DFT results

At the MACE-MPA-0 (machine-learned potential) level, trigonal ZrNbInC (P-3m1, #164) shows an elastic constant C44 of 77.25 GPa, a Poisson's ratio (Hill average) of 0.273, a longitudinal speed of sound in a polycrystal of 5.780 km/s, a transverse speed of sound in a polycrystal of 3.231 km/s and an elastic Debye temperature of 414.0 K. According to rVV10, triclinic C4H6N2Se4 (P-1, #2) (pressure: 1 GPa) (remark: doubtful) has a hole mass (harmonic mean over directions) of 1.416 m_e.